First-principles data

LaPd3In2 [P63/mmc], Cd substituting for In, 25% Cd by HSE06 => DOS within ~0.4 eV of EF 0.420 states/eV per atom
tetragonal Ir2PdZn4 [I4/mmm], copper substitutional on palladium, sublattice concentration 1/4 by r2SCAN => DOS within ~0.4 eV of EF 0.247 states/eV per atom
monoclinic Sc3NiZn2 [C2/m] by HSE06 => DOS within ~0.4 eV of EF 0.532 states/eV per atom
tetragonal LaCu2F8 [I422] by r2SCAN => DOS within ~0.4 eV of EF 0.250 states/eV per atom, spin polarization ratio near the Fermi energy 99.53 %, maximum atom-resolved spin moment 0.401 μ_B
Zr3Ir [C2], Co substituting for Ir, 1 in 8 by r2SCAN+rVV10 => DOS within ~0.4 eV of EF 1.096 states/eV per atom
Ta3V3Rh2 [R32], neutral Ta-on-Rh antisite, 32-atom cell by HISS => DOS within ~0.4 eV of EF 0.510 states/eV per atom
orthorhombic Ti6TaCo5 [Immm] by optB88-vdW => DOS within ~0.4 eV of EF 0.977 states/eV per atom, spin polarization ratio near the Fermi energy 7.85 %, maximum atom-resolved spin moment 0.507 μ_B
δ-MoN [P63mc], potassium substitutional on molybdenum (site 2 of 2), sublattice concentration 1/16 by LDA (remark: doubtful: the cells may differ in a second way, such as a distortion that only some of them made, so their differences needn't come from the stated change) => DOS within ~0.4 eV of EF 0.397 states/eV per atom
tetragonal MnCoPd6 [P4/mmm] by PBEsol => DOS within ~0.4 eV of EF 1.122 states/eV per atom, spin polarization ratio near the Fermi energy -34.33 %, maximum atom-resolved spin moment 3.919 μ_B
orthorhombic PdSi2P3 [Imm2], carbon substitutional on phosphorus (next to 2 Pd and 2 Si), sublattice concentration 1/15 by r2SCAN (remark: doubtful: the average over energy may be far from the value at the Fermi level itself, and can even change the other way) => DOS within ~0.4 eV of EF 0.187 states/eV per atom
rhombohedral IrNi2AgO6 [R3] by LDA => DOS within ~0.4 eV of EF 0.748 states/eV per atom, spin polarization ratio near the Fermi energy -7.37 %, maximum atom-resolved spin moment 0.748 μ_B
tetragonal ScZrN2 [P4/mmm], antimony substitutional on scandium, sublattice concentration 1/8 by rev-vdW-DF2 => DOS within ~0.4 eV of EF 0.226 states/eV per atom
orthorhombic Ti2O3 [Immm] by LDA => DOS within ~0.4 eV of EF 0.501 states/eV per atom
tetragonal SrCoGa5 [P4/mmm] by HSE06 => DOS within ~0.4 eV of EF 0.316 states/eV per atom
tetragonal Ti6Ga2C [P4/mmm], neutral carbon interstitial, 36 atoms per supercell by HSEsol => DOS within ~0.4 eV of EF 0.580 states/eV per atom
tetragonal NbCuAl2 [P4/mmm], neutral copper vacancy defect, 32 atoms per supercell by r2SCAN => DOS within ~0.4 eV of EF 0.285 states/eV per atom